Computed values

formula & space group & case & method & result \\
\hline
TaV5Rh2 & P-4m2, #115 & +2% biaxial strain in the (001) plane & BEEF-vdW & energy relative to the unstrained cell 14.98 meV/atom; mean in-plane stress, positive in tension 8.337 GPa \\
C4Cl3CoO4Si & R3 & -0.75% uniaxial strain along [11-20] & r²SCAN+D3(BJ) & energy relative to the unstrained cell 0.019 meV/atom; uniaxial stress, positive in tension -0.034 GPa \\
Cu4Al & P2_13, #198 & +1% biaxial strain in the (110) plane & PET-OMAD-S (machine-learned potential) & energy relative to the unstrained cell 1.540 meV/atom; mean in-plane stress, positive in tension 2.037 GPa \\
SnMg2F6 & P-62m, #189 & +1% uniaxial strain along [0001] & GGA-PBEsol & energy relative to the unstrained cell 0.174 meV/atom; uniaxial stress, positive in tension 0.814 GPa \\